According to DFT-PBEsol, Ag3InAl2Se6 (I-4) (at 2 GPa) has a hole mass (harmonic mean over directions) of 0.269 m_e.

According to AK13, beta-SnSe has a hole mass (harmonic mean over directions) of 0.158 m_e. Measurements on SnSe (orthorhombic, Pnma) find a hole mass of 0.15 m_e (density-of-states).

According to DFT-r2SCAN, corundum-type Mg4Ta2O9 (+1.5% equibiaxial strain in (0001), other strain components zero) (remark: doubtful) has a hole mass (harmonic mean over directions) of 2.850 m_e.

According to SCAN, tetragonal Br1 F1 Na1 (I4/mmm, no. 139) (lattice fixed to that of NaClF) has a hole mass (harmonic mean over directions) of 1.000 m_e.